DFT results

* lead chloride (PbCl2) (Cmce, #64): PBE0@PBE theoretical band gap 4.56 eV; vs measured: PbCl2 (orthorhombic, Pnma): band gap 4.86 eV (5 K, from n=1 and n=2 excitons, assumed hydrogenic, exciton series)
* TiNbRuAl (F-43m, #216): PBE volume 15.9 Å³/atom
* ordered K0.5Na0.5Cl (P-3m1, #164), biaxially strained by +0.75% in the (0001) plane: TASK hole mass (harmonic mean over directions) 2.067 m_e
* ZrGeSi2O8 (C2, #5), biaxially strained by -3% in the (100) plane: PBEsol mean electron mass 0.66 m_e